Crystal; Space group; Theory; Result
V2PdPt; P4/mmm, no. 123; r²SCAN; magnitude of the spin contribution to the vanadium magnetic moment in the presence of SOC 1.22 μB
Cs4PuCl7; C2/m, no. 12; r2SCAN+rVV10; "magnitude of the spin contribution to the plutonium magnetic moment in the presence of SOC 4.51 μB; spin contribution to the total magnetic moment with SOC 4.86 μB per formula unit"
Rb3Ba2NpS6; C2/m, no. 12; r2SCAN+rVV10; magnitude of the spin contribution to the neptunium magnetic moment in the presence of SOC 2.20 μB
CsNpTiS4; P-1; r2SCAN+rVV10; magnitude of the spin contribution to the neptunium magnetic moment in the presence of SOC 3.46 μB